First-principles data

crystal & case & theory & remark & result \\
\hline
α-cristobalite SiO2(101) with 4.9 single silanols per nm² & band of the Si-O stretch of OH bonded to Si (mixed with the motion of the slab's own bonds; one mode per cell) at the reacting site after the step O-HfCl3* + H2 → O-HfHCl2* + HCl (earlier: HfCl4 binds at O-H and loses Cl as HCl), 1.6 nm² cell & HSE06-D3(BJ) & the product may have lower forms & ⟨d⟩ of the stretching bonds 1.629 Å \\
(0001) surface of β-Si3N4 bearing 6.0 NH2 and 6.0 NH per square nanometer & band of the symmetric N-H stretch of weakly hydrogen-bonded NH2 bonded to Hf and Si (one mode per cell) at the reacting site before the step N-Hf(NH2)(NMe2)2* + NH3 → N-Hf(NH2)2(NMe2)* + HNMe2 (earlier: Hf(NMe2)4 binds at N-H and loses NMe2 as HNMe2, then NH3 replaces the grafted group's NMe2 with NH2, releasing HNMe2), in-plane cell area of 1.5 nm² & r2SCAN+rVV10 & - & ⟨d⟩ of the stretching bonds 1.017 Å; Cartesian force constant of the bonded pair projected onto the bond axis 40.0 eV/Å²; H···N H-bond distance 2.59 Å \\